Simulation summary

compound & symmetry & case & theory & remark & result \\
\hline
Y$_{3}$Ti$_{5}$CdSi$_{6}$ & P31m, trigonal & - & PET-OMat-S (machine-learned potential) & - & formation energy -0.38 eV/atom \\
Ba2PCl & R-3m & O substituting for Cl, 14.3% O & r2SCAN meta-GGA & - & total magnetic moment per cell 1 μ_B; largest atomic spin magnetic moment 0.076 μ_B \\
Ge$_{18}$SnC$_{5}$ & P31m, trigonal & - & DFT (PBEsol) & doubtful: the cell and its end members may not have kept one structure & ΔH$_{mix}$ relative to Ge$_{3}$Sn (P3m1) and Ge$_{3}$C (P3m1) 24.3 meV/atom \\
Ga2GeSiO7 & Cm & (010) surface, 8.1 Å film & HSE06@PBE & - & electron affinity χ 5.17 eV \\